Within r2SCAN meta-GGA, the 11 non-hydroxyl O atoms (those within 4 Å of the defect) at interstitial H (charge +1; as a hydroxyl; nearest metals In at 2.5 Å, In at 2.5 Å, In at 2.6 Å, In at 2.7 Å and In at 3.5 Å) in non-crystalline In-Zn oxide of metal composition In:Zn = 1:2 (remark: not checked against measurements; a learned potential made the glass; includes a lasting rearrangement of the glass; without the cell's charged background, about 0.2 eV higher per unit of positive charge) is found to have an initial-state ⟨EB(defect) − EB(no defect)⟩ for the O 1s level of the same atoms of 0.08 eV. Within r²SCAN+rVV10, the band of the Si-O stretch of OH bonded to Hf and Si (one mode per cell) at the reacting site before the step O-HfBr3* + H2O → O-HfBr2(OH)* + HBr (earlier: HfBr4 binds at O-H and loses Br as HBr) on (101)-oriented alpha-cristobalite SiO2 with 4.9 Q3 Si-OH surface sites per nm² (slab model with a cell area of 1.6 nm²) (remark: such values missed their lab check in r2SCAN+rVV10; less sure, as it couples to atoms that were held) is found to have a harmonic normal-mode frequency of 825 cm-1 and a harmonic wavenumber after deuteration (H → D) of 808 cm-1. Within optB88-vdW on rev-vdW-DF2 geometries, an ordered monolayer of the thiol C6H6S (R-SH → RS* + H*, R = phenyl, H* on a surface anion) on bare GeO2(110) in the rutile structure (grafting density 2.8 molecules/nm², 1 per simulation cell) (remark: not checked against measurements; sensitive to the slab's thickness) is found to have a SAM formation energy per molecule vs the unfunctionalized surface and gas-phase precursor (negative if exothermic) of -1.91 eV. Within rev-vdW-DF2//r²SCAN+rVV10, the reaction Cd* + 2 F* + 2 SiH4(g) → Cd vacancy + CdH2(g) + 2 SiH3F(g) at a top Cd atom (originally bonded to 7 F) on (111) surface of CdF2 (in-plane supercell area: 1.50 nm2) (remark: r2SCAN+rVV10 missed its lab check on which materials etch) is found to have an overall reaction energy per atom removed of 2.01 eV. Within HSE06 hybrid DFT, the P-F pair (PSi–FO) in sinoite (disilicon dinitride oxide) (charge +1, spin 1/2, about C1 symmetry, nucleus: N with 1 P at 1.64 Å and 2 Si at 1.76 to 1.77 Å, 1.64 Å from the atom with the most spin) is found to have a ¹⁴N A-tensor eigenvalue of smallest magnitude of 9.55 MHz, a ¹⁴N A-tensor eigenvalue of intermediate magnitude of 9.88 MHz, a largest-magnitude principal value of the ¹⁴N hyperfine tensor of 26.7 MHz and a core spin-polarisation contribution to the ¹⁴N Fermi contact term of -5.17 MHz. The Ta-Hf pair (TaZr–HfZr) in m-zirconium(IV) oxide (charge 0, spin 1/2, about C1 symmetry, nucleus: O with 1 Ta at 2.04 Å and 2 Zr at 2.05 to 2.18 Å, 2.04 Å from the atom with the most spin) was studied in PBEsol on HSE06 geometries, where its a_iso(¹⁷O) equals 3.56 MHz, its A_dip(¹⁷O) (A∥ = A_iso + 2A_dip) equals -1.76 MHz, its e²qQ/h for ¹⁷O equals -1.22 MHz and its spin density integrated over the atom's Voronoi cell equals 0.025 electrons. An O atom (bonded to 2 In and 1 Ga at 1.82 to 2.09 Å) in amorphous indium gallium zinc oxide with an atomic ratio of In:Ga:Zn = 3:1:1 (quenched structure 7, no defects) was studied in r2SCAN meta-GGA (remark: such values missed their lab check; a learned potential made the glass), where its ¹⁷O C_Q equals 5.08 MHz and its asymmetry parameter η of the electric field gradient tensor equals 0.23. Mg_2 adsorbed on the (2×1) O/W(110) surface with 0.50 ML O in triply coordinated sites (lowest-energy motif found, surface reactions not excluded) was studied in RPBE (remark: the same calculation in r2SCAN+rVV10 missed its lab check; it reacts with the surface, and a lower structure may well be missing), where its energy gain per atom on clustering of isolated adatoms (positive if clustering is favorable) equals 0.16 eV, its energy per atom relative to the bulk metal equals -0.12 eV and its Eb/n relative to isolated gas-phase atoms (positive = bound) equals 1.45 eV. Bi migration by the vacancy mechanism in TaN (P-6m2) (on N's site, paired with a vacancy of N) was studied in optB86b-vdW on r²SCAN geometries (remark: the same calculation in r2SCAN missed its lab check; a structure wasn't relaxed in its final electronic state), where its activation energy for diffusion with a frozen-in vacancy concentration equals 3.74 eV. Ru in an interstitial position (Ru_i) in 4H-carborundum (net spin moment: 1 μB for charge -1, 0 μB for charge -2) was studied in r2SCAN meta-GGA (remark: the carrier changes its orbital on the way; such barriers missed their lab check, and real ones can be far lower), where its classical barrier to electron trapping by the defect in charge state -1, from configuration-coordinate curves equals 0.00 eV, its Marcus-theory energy barrier to electron capture, initial charge -1 equals 0.00 eV and its non-radiative hole-capture barrier by Marcus theory, starting from charge state -2 equals 1.20 eV. the gas-phase dissociation Cr(CO)4(NMe3)⁺ → Cr(CO)3(NMe3)⁺ + CO was studied in ωB97M-V//ωB97X-D3(BJ) (remark: not checked against measurements; far from the other functionals; the double hybrid and the other functionals disagree; a ground state's spin is unsure), where its dissociation energy (T = 0 K) equals 0.53 eV. Within LAK with a full core hole on r²SCAN geometries, an O atom (neighbours Ga at 1.88 Å (which has 5 O), Ga at 2.01 Å (5 O), Ga at 2.03 Å (5 O), Zn at 2.18 Å (5 O)) in amorphous indium gallium zinc oxide with an atomic ratio of In:Ga:Zn = 1:3:2 (pristine structure from quench run 7, 1 eV line broadening, absolute energy scale set by the measured peak of ZnO) (remark: such values missed their lab check; a learned potential made the glass) is found to have an O K-edge onset energy (σ = 0.25 Mb) of 532.72 eV, a centroid energy of the O K-edge absorption spectrum between 528 and 548 eV of 539.00 eV, an O K-edge XANES peak energy (peak 1 of 2) of 534.5 eV and an O K-edge absorption peak energy (2nd of 2 peaks) of 540.2 eV.